Simulation summary

NiPt (R-3m); DFT (PBE); net spin moment: 0.52 Bohr magnetons per atom [experiment: NiPt (disordered, Fm-3m): saturation moment per atom 0.25 μB (disordered, vibrating sample magnetometer)]
Be3Ta (R-3m, no. 166); DFT (r2SCAN); net spin moment: 0.00 Bohr magnetons per atom
perovskite yttrium chromite; DFT (PBE); net spin moment: 0.00 Bohr magnetons per atom
ScYbAs (I4/mmm, no. 139); r2SCAN+rVV10 (remark: the magnetic order is undecided); net spin moment: 0.23 Bohr magnetons per atom
Be4RhB (R3m, no. 160); DFT (PBE); net spin moment: 0.00 Bohr magnetons per atom
PbTl2F6 (P-3m1, no. 164); r2SCAN+rVV10; net spin moment: 0.00 Bohr magnetons per atom
HgAgSCl (Pbam, no. 55); r2SCAN+D3; net spin moment: 0.00 Bohr magnetons per atom
Mn2NaF5 (P-42m, no. 111); DFT (r2SCAN); net spin moment: 0.00 Bohr magnetons per atom